compound, space group, theory, remark, calculated band gap [eV], experiment
KTiCuAs2, I-4m2, r2SCAN+rVV10, -, 0.61, -
LiSmO2, P4/mmm, HSE06, 4f levels left out, 2.10, -
Ra2Ba3Br10, Amm2, r2SCAN+rVV10, -, 4.18, -
ZrSiO4, I41/amd, HSE06, -, 6.49, "band gap 6.5 eV (body-centred tetragonal, approximate)"
Zr5Si3C, P63/mcm, PBE, -, 0.00, -
NaAg2F6, P1, HSE06, -, 1.26, -
MnFeSiO4, Ima2, r2SCAN+U, -, 2.69, -
Li3AlSb2, I-42d, PBE, -, 1.05, -